First-principles data

N₂(ads) → 2 N(ads) on Mo(111) / r2SCAN+rVV10//rev-vdW-DF2 (remark: not checked against measurements) / reaction energy relative to isolated adsorbed species, without coadsorbate interactions -1.78 eV
zinc-blende GaP, chlorine incorporated on the phosphorus sublattice (ClP), charge +2, atom: Ga with 3 P at 2.31 Å and 1 Cl at 2.68 Å, 2.7 Å from the defect / HSE06 ΔSCF on r2SCAN geometries (remark: such values missed their lab check, which had only other elements) / Ga 2p BE shift vs. pristine crystal 1.22 eV
CH₃C(CH)O* + O* → CH₃C(C)O* + OH* step on the (101̄5) surface of Ru / harmonic transition-state theory on optB88-vdW//rev-vdW-DF2 (remark: the same calculation in rev-vdW-DF2 missed its lab check on barriers) / log10 of the site-normalized forward rate constant in s⁻¹ at unit coverages, 200 °C 0.8 / log10 of the site-normalized forward rate constant in s⁻¹ at unit coverages, 300 °C 3.0 / log10 of the site-normalized forward rate constant in s⁻¹ at unit coverages, 400 °C 4.6 / 300 °C reverse rate constant per site at unit coverages, log10(k/s⁻¹) -0.7
amorphous Ga2O3, Ga atom (neighbours O at 1.85, 1.88 and 1.93 Å; H at 2.05 Å; nearest metal Ga at 3.09 Å; 1.83 Å from the defect) with the most spin in its sphere at an O vacancy holding one H (charge 0; as H on metal; the missing O was bonded to 3 Ga; nearest metals Ga at 1.8 Å, Ga at 2.2 Å, Ga at 2.2 Å, Ga at 3.0 Å and Ga at 3.2 Å) / LAK on r2SCAN geometries (remark: a learned potential made the glass; this form is never the stable one in HSE06) / l = 0 component of the spin population in the atom's PAW augmentation sphere 0.210 electrons / spin-up minus spin-down p occupancy of the atom's PAW sphere 0.117 electrons / d-orbital spin population in the atom's PAW sphere -0.007 electrons
reaction 3 RhF6(g) + 17/2 SiH3N(CH3)2(g) → Rh3Si4(s) + 9/2 SiF4(g) + 17/2 HN(CH3)2(g) + 17/2 H2(g) / ωB97M(2) with measured sublimation enthalpies and rev-vdW-DF2's formation energy of the solid (remark: the same calculation in ωB97M-V missed its lab check) / enthalpy of reaction at 298 K -55.94 eV
β-Si3N4(0001) with 6.0 NH2 and 6.0 NH per nm², band of the rock of NH2 bonded to Si (one mode per cell) at the reacting site after the step N-H* + SiMe2(NMe2)2 → N-SiMe2(NMe2)* + HNMe2, 1.5 nm² cell / r2SCAN+rVV10 (remark: not checked against measurements; the product may have lower forms) / IR intensity per cell with the field normal to the surface 14 km/mol
wurtzite Al0.67Sc0.33N with In on 4.17% of the cation sites, stress-free, one quasi-random Al30Sc16In2N48 cell, single domain / DFT-LDA (remark: not checked against measurements) / stiffness coefficient C11 303 GPa / stiffness coefficient C12 157 GPa / stiffness coefficient C13 140 GPa / stiffness coefficient C33 187 GPa / stiffness coefficient C44 98 GPa
amorphous InGaZnO₄ quenched at 3 K/ps, O atom (bonded to 1 In, 1 Ga and 2 Zn; 3.17 Å from the defect) at interstitial H (charge -1; as a hydroxyl; nearest metals Ga at 2.4 Å, Zn at 2.5 Å, Ga at 2.5 Å, Zn at 2.7 Å and Zn at 2.8 Å) / r²SCAN (remark: such values missed their lab check; a learned potential made the glass; it may ionize in a larger cell; metals trap two of the electrons, and in HSE06 such forms are almost never as stable as charge +1; includes a lasting rearrangement of the glass) / NQCC C_Q for ¹⁷O 1.79 MHz / asymmetry parameter of the nuclear quadrupole interaction 0.44
SiC (F-43m), Ga on Si's site at the antiphase boundary on (110), after sliding sideways from the ideal structure, charge -1 / PBEsol on r2SCAN geometries (remark: not checked against measurements; the reference site may not be converged) / segregation energy at the site closest to the fault plane (negative = bound) 0.072 eV / E_seg at the most stable site near the fault, negative for binding -0.072 eV
o-HfO₂ (Pca2₁, No. 29), tantalum incorporated on the hafnium sublattice (TaHf), overall spin moment 0 μB when the defect charge is -3, 1 μB when it is -4 / r²SCAN (remark: from an extrapolated curve; such barriers missed their lab check, and real ones can be far lower) / ΔEb for e⁻ capture (Marcus), initial charge state -3 0.15 eV
OH-terminated a-WO₃ (4.1 OH/nm²) as a model for tungsten native oxide, reaction O-H* + Hf(NMe2)4 → O-Hf(NMe2)3* + HNMe2 (Hf(NMe2)4 = tetrakis(dimethylamido)hafnium) at a full inhibitor layer of acetic acid (bound by AcOH + OH* → C2H3O2* + H2O; 3.4 per nm²), 1.46 nm² supercell, gas pressure 10 Pa / transition-state theory on optB88-vdW//r2SCAN+rVV10 (remark: not checked against measurements; from a constrained structure, not a true saddle; may be too low, as electrons probably enter the slab's coarsely sampled conduction band; one patch of a glass that a learned potential made; the true top may be higher; with estimated vibrations) / Arrhenius activation energy of the reaction from the adsorbed state at 250 °C 0.69 eV / log10 of the forward rate constant from the adsorbed state (s⁻¹) at 250 °C 6.8 / log10 of the backward rate constant (s⁻¹) at 250 °C 4.4 / log10 of the reactive sticking coefficient at 250 °C -0.8
sublimation 1/2 Zr2(thd)2(OiPr)6(s) → ZrC20H40O5(g), molecular crystal, space group P-1, 1 formula unit per primitive cell, an ordered model of a disordered crystal / r2SCAN-D4//rev-vdW-DF2 (remark: the same calculation in rev-vdW-DF2 missed its lab check on differences between like compounds) / E_sub (no ZPE or thermal corrections) 180.0 kJ mol⁻¹ / subl. enthalpy (298 K) 175.8 kJ mol⁻¹